Calculations on a nearest-neighbor Si_{N}–V_{N} pair in beta-Si3N4 (charge -1, spin 1/2, on the N site with 3 Si at a mean 1.74 Å and the N site with 3 Si at a mean 1.74 Å, about C1 symmetry, nucleus: Si with 3 N at 1.74 to 1.78 Å and 1 Si at 2.21 Å, 4.73 Å from the atom with the most spin) with PBEsol on HSE06 geometries (remark: this charge is never the stable one; the isotropic part lacks core polarization) yield an isotropic ²⁹Si hyperfine coupling a of -175 MHz and an axial ²⁹Si hyperfine coupling b (A∥ = a + 2b) of -12.5 MHz.
Calculations on the reaction O-H* + MoO2Br2 → O-MoOBr2(OH)* on Cu2O(100) with 5.6 bridging OH/nm² (model of native copper oxide) (1.43 nm² surface unit cell) with optB88-vdW//r²SCAN+rVV10 (remark: r2SCAN+rVV10 missed its lab check on barriers; an electron probably moves on adsorption; its electronic state is in doubt) yield an activation barrier (from the adsorbed state) of 1.07 eV.
Calculations on gaseous Sn(OMe)3 (name: trimethoxotin) with ωB97M-V//ωB97X-D3(BJ) (remark: not checked against measurements) yield a vertical ionization energy of 8.55 eV, an adiabatic ionization energy of 7.63 eV, a vertical electron affinity of 2.29 eV, an adiabatic electron affinity of 3.13 eV and an anion vertical detachment energy of 3.73 eV.
With HSE06 on r²SCAN geometries, we obtain for a Zn atom (neighbours O at 1.97, 1.99, 2.00 and 2.02 Å; nearest metal Zn at 2.80 Å; 4.6 Å from the defect) at an O vacancy (charge +1; the missing O was bonded to 1 Ga and 2 Zn; nearest metals Ga at 1.7 Å, Zn at 1.9 Å, Zn at 2.8 Å, Ga at 3.3 Å and Zn at 3.4 Å) in non-crystalline In–Ga–Zn oxide with [In]:[Ga]:[Zn] = 1:1:4 (remark: not checked against measurements; a learned potential made the glass; the isotropic part lacks core polarization; this form is never the stable one in HSE06) an isotropic ⁶⁷Zn hyperfine coupling of 5.2 MHz, a principal ⁶⁷Zn hyperfine value (smallest in size) of 4.8 MHz, a principal ⁶⁷Zn hyperfine value (middle in size) of 4.9 MHz and a principal ⁶⁷Zn hyperfine value (largest in size) of 5.8 MHz.
Calculations on the isolated neutral Fe–Ge diatomic system (lowest state found, head-on (180° c.m. scattering), c.m. energies) with scalar-relativistic r²SCAN (remark: not checked against measurements) yield a distance of closest approach (at 1 eV) of 1.697 Å, a distance of closest approach (at 3 eV) of 1.614 Å, a distance of closest approach (at 10 eV) of 1.444 Å, a distance of closest approach (at 30 eV) of 1.239 Å, a distance of closest approach (at 100 eV) of 0.993 Å and a distance of closest approach (at 300 eV) of 0.770 Å.
With LAK on r²SCAN geometries, we obtain for an In atom (neighbours O at 1.99, 2.03, 2.07 and 2.11 Å; nearest metal Zn at 3.27 Å; 4.49 Å from the defect) at an O vacancy (charge +1; the missing O was bonded to 2 In, 1 Ga and 1 Zn; nearest metals Ga at 1.8 Å, Zn at 2.3 Å, In at 2.4 Å, In at 3.1 Å and Ga at 3.7 Å) in amorphous InGaZnO4 with a low mass density of 5.24 g cm⁻³ (remark: not checked against measurements; a learned potential made the glass; the isotropic part lacks core polarization; this form is never the stable one in HSE06) an isotropic ¹¹⁵In hyperfine coupling of 87.0 MHz, a principal ¹¹⁵In hyperfine value (smallest in size) of 85.0 MHz, a principal ¹¹⁵In hyperfine value (middle in size) of 86.0 MHz and a principal ¹¹⁵In hyperfine value (largest in size) of 90.0 MHz.
Calculations on the He_{i} defect in monoclinic ZrO2 (in the energetically most favorable arrangement on its migration route) with r²SCAN (remark: not checked against measurements) yield a lowest principal value of the elastic dipole (positive if it expands the crystal) (charge 0) of 1.9 eV, a middle principal value of the elastic dipole (positive if it expands the crystal) (charge 0) of 3.3 eV and a highest principal value of the elastic dipole (positive if it expands the crystal) (charge 0) of 4.6 eV.
Calculations on gaseous RhMe(CO)2 (name: dicarbonyl(methyl)rhodium) with ωB97X-D3(BJ) yield a Hirshfeld charge on the Rh atom of 0.27 e, a Hirshfeld charge on the methyl ligand of -0.19 e, a least positive Hirshfeld charge on one carbonyl ligand of -0.05 e and a most positive Hirshfeld charge on one carbonyl ligand of -0.04 e.
With r²SCAN on r²SCAN+rVV10 geometries, we obtain for intact adsorbed MoF6 on clean TiN(100) slab (surface coverage 0.86 nm⁻²) a work function with the adsorbate of 5.09 eV.
With r²SCAN+rVV10, we obtain for the reaction Pb (adatom) + Ge (top layer) → Pb (top layer) + Ge (adatom) (an adatom's exchange into the top layer) on clean Ge-terminated Si(001)-(2×1) (surface cell area 2.36 nm²) a zero-point correction to the reaction energy of 0.00 eV.
With LAK, we obtain for α-AuSe in C2/m (r2SCAN structure, axes b < c < a) (remark: without dispersion, so weakly bound layers or chains may lie too far apart; its Fermi surface is small, so slight doping could change this greatly) a product ρλ of resistivity and mean free path (constant mean free path, from the conductivity's mean over directions) of 156 ×10⁻¹⁶ Ω m².
With PBE0-D3(BJ), we obtain for the gas-phase reaction GaMe2(O2CH) → GaMe2 + O2CH (remark: not checked against measurements) a bond dissociation enthalpy at 298 K of 467.5 kJ/mol and a reaction entropy at 298 K and 1 bar of 187 J/(mol K).
Calculations on solute Co atoms in Nb4N3 in I4/mmm (chemical-potential range limited by precipitation of the pure elements or by vacancies forming spontaneously, without other compounds as competing phases) with optB86b-vdW on r²SCAN geometries (remark: the same calculation in r2SCAN missed its lab check; this route is in doubt) yield an equilibrium activation energy of diffusion by Nb vacancies, from its most stable site (Nb-rich) of 5.30 eV and an equilibrium activation energy of diffusion by Nb vacancies, from its most stable site (N-rich) of 2.86 eV.
Calculations on a surface Pt atom (bonded to 9 Pt, and to 2 C of the adsorbate; 0.2 Å above the adsorbate-free surface's top heavy atom; one of 2 alike) beside the adsorbed product of the step RuCp2 → Ru(C5H5)* + C5H5* on bare Pt(111) surface (surface coverage 0.94 nm⁻²) with r²SCAN ΔSCF on r²SCAN+rVV10 geometries (remark: its lab check passed, but had no case like this; the program warned about the relaxation's electronic state; the product may have lower forms) yield a core-level Pt 4f7/2 binding energy (from the Fermi level, calibrated to one measured line) of 71.67 eV, a core-level Pt 4f7/2 binding-energy shift (relative to the substrate's own line) of 0.60 eV, an initial-state part of the Pt 4f7/2 shift (relative to the substrate's own line) of 0.28 eV and a final-state (screening) part of the Pt 4f7/2 shift (relative to the substrate's own line) of 0.32 eV.
Calculations on the Ru_{Si} defect in 3C-SiC in F-43m (electrically neutral, 1x10^20 defects/cc) with PBEsol (partly with r²SCAN force constants) + T-matrix and Boltzmann transport (remark: the same calculation in r2SCAN missed its lab check; may not be converged in the phonon mesh; from a small supercell, whose images affect the defect strongly) yield a lattice thermal conductivity at 200 K of 276 W/(m K), a lattice thermal conductivity at 400 K of 160 W/(m K) and a lattice thermal conductivity at 600 K of 114 W/(m K).
Calculations on the pre-reactive complex of C6H5NH2 and Si(O)(OSiH3)2 leading to Si(OH)(OSiH3)2(NHC6H5) in the gas phase (singlet; second reactant: a molecular model of a silanone, which is an Si=O; surface modeled: silica) with r²SCAN-D4//ωB97X-D3(BJ) (remark: not checked against measurements) yield an enthalpy at 298 K relative to the separated reactants of -131.2 kJ/mol.
Calculations on a nearest-neighbor Si_{Hf}–H_{i} pair in ordered Hf0.5Zr0.5O2 in Pc (polar orthorhombic phase, Hf and Zr in alternate (001) planes, charge -1, C1 symmetry, local vibrational mode: the highest of 6, mainly a stretch of Si-H) with r²SCAN yield a harmonic wavenumber of 2725 cm-1, a harmonic wavenumber (D in place of the defect's H) of 1959 cm-1 and a harmonic wavenumber (³⁰Si in place of ²⁸Si at the defect's Si) of 2722 cm-1.
Calculations on an interstitial O2 molecule in amorphous In-Zn oxide (In:Zn = 1:1) (at a site beside a void where it rests at charge 0 as a triplet O2 molecule, with O bonded to no metal, and O bonded to no metal) with r²SCAN (remark: a learned potential made the glass; not checked against measurements, and a related check on crystals missed; one site in one model) yield an effective correlation energy U of -0.11 eV.
With LAK on r²SCAN geometries, we obtain for an In atom (bonded to 5 O; 3.12 Å from the defect) at interstitial H (charge +1; as a hydroxyl; nearest metals In at 2.6 Å, In at 2.6 Å, In at 2.7 Å, In at 3.1 Å and In at 3.3 Å) in amorphous In-Ga-Zn oxide (In:Ga:Zn = 3:1:2) (remark: such values missed their lab check, which had only other elements; a learned potential made the glass) a quadrupole coupling C_Q of ¹¹⁵In of -361 MHz.
Calculations on the gas-phase dissociative ionization e⁻ + SnCl2(NEt2) → SnCl(NEt2)⁺ + Cl + 2 e⁻ with B2GP-PLYP-D3(BJ)//ωB97X-D3(BJ) (remark: not checked against measurements) yield a thermochemical threshold energy at 0 K of 9.81 eV.
With B2GP-PLYP-D3(BJ)//ωB97X-D3(BJ), we obtain for gaseous HfMeCl (name: chloro(methyl)hafnium) (remark: not checked against measurements) a vertical ionization energy of 7.21 eV, an adiabatic ionization energy of 6.86 eV, a vertical electron affinity of 0.70 eV, an adiabatic electron affinity of 0.84 eV and an anion vertical detachment energy of 1.04 eV.
With r²SCAN+rVV10, we obtain for HF adsorbed on NH2/NH3-terminated GaN(0001), 3 NH2 and 1 NH3 per 4 top Ga atoms (coverage 0.95 per nm², reacted: split into F (on Ga) and H (on N), 1 F-H bond opened) (remark: not checked against measurements; the slab has an unscreened polarization field; other products may be lower) a reactive adsorption energy from the gas (negative if exothermic) of -1.44 eV.
With r²SCAN+rVV10, we obtain for Re_W in freestanding 1L WSe2 (2H phase, biaxial strain ε = +4%) (remark: depends on the cell's size; such values missed their lab check) a transition level above valence band (+1/0) of 0.61 eV, a transition level below conduction band (+1/0) of 0.51 eV, a transition level relative to the vacuum level (+1/0) of -4.79 eV, a transition level above valence band (0/-1) of 1.32 eV, a transition level below conduction band (0/-1) of -0.21 eV and a transition level relative to the vacuum level (0/-1) of -4.08 eV.
With r²SCAN-D4//ωB97X-D3(BJ), we obtain for the gas-phase dissociation B(OMe) → B + OCH3 (remark: not checked against measurements) a bond dissociation energy at 0 K of 6.04 eV.
Calculations on the second transition state in the aqueous cleavage of the Ge-Si bond of Ge(SiH3)(OH)2-SiH3 (a cluster model of SiGe) by F⁻ (6 further explicit waters, etchant at 1 mol/L, direct path with no adduct; at this point: H transfer) with B3LYP-D4/C-PCM yield a Ge-Si distance (bond to the leaving group) of 4.042 Å and a magnitude of the imaginary frequency of 1027 cm-1.
Calculations on gaseous NFCl2 (name: dichlorofluoroamine) with binary-encounter-Bethe (BEB) theory on Hartree-Fock orbitals with an ωB97M-V threshold (remark: not checked against measurements) yield a peak total electron-impact ionization cross section of 8.25 Å² and an electron energy at the peak of the ionization cross section of 86 eV.
Calculations on an O vacancy–NH complex near the amorphous SiO2/amorphous InGaZnO4 interface (model 2) (distance from interface 1 into the amorphous SiO2: 1.7 Å) with r²SCAN (remark: one site in one model; one charge is only metastable; the passivant doesn't stay bonded at the defect; includes a wider rearrangement of the stack; the same calculation in HSE06 missed its lab check) yield a transition level above valence band of amorphous InGaZnO4 (+3/+2) of -0.11 eV.
Calculations on the gas-phase reaction TaCl4(NiPr2) → TaCl4(NHiPr) + propene with CCSD(T)//PBE0-D3(BJ) (remark: not checked against measurements) yield an activation enthalpy at 298 K (one step) of 197.8 kJ/mol.
With PBEsol, we obtain for magnesium solute at the Σ3[1-10](112) symmetrical tilt grain boundary in body-centered cubic molybdenum (one impurity atom per 0.73 nm²) (remark: only its sign in r2SCAN was checked against measurements) a Rice-Wang change in the work of separation per solute atom (negative if embrittling) (solute left where the cleavage finds it) of -1.53 eV.
Calculations on the bond-breaking step O3* → O2* + O* on oxygen-precovered iridium (111), 5.8 O nm⁻² (1.03 nm² surface supercell) with optB88-vdW//rev-vdW-DF2 (remark: the same calculation in rev-vdW-DF2 missed its lab check on clean surfaces' barriers; no saddle was found on the path) yield an energy of the proposed path's top above the separately adsorbed products of 1.75 eV and an energy of the proposed path's top relative to the gas-phase reactant of -2.53 eV.
Calculations on a tetragonal P4mm KNbO3(001) ferroelectric capacitor with Au(001) electrodes under short-circuit boundary conditions (17 cation planes thick, ending in KO, fcc Au strained to fit the film, abrupt single-domain model, at the interface that the polarization points away from) with r²SCAN+rVV10 (remark: not checked against measurements) yield a distance from the film's outermost cations to the electrode's first plane of 2.63 Å, a buckling of the electrode's first plane of 0.61 Å, a Bader charge of the nearer half of the electrode of 1.41 e/nm², a mean Bader charge of the film's outermost O of -1.08 e and a greatest height of the film's O beyond its outermost cations of 0.27 Å.
Calculations on an extra Mg atom in amorphous SiO2 with one OH group per six Si (in charge state +1, E_F = (E_VBM + E_CBM)/2, averaged over the most favourable site per cell) with DD-PBE0 on r²SCAN geometries (remark: not checked against measurements; the glass is a bond-switching model) yield a solution energy (against a free Mg atom) of -1.96 eV.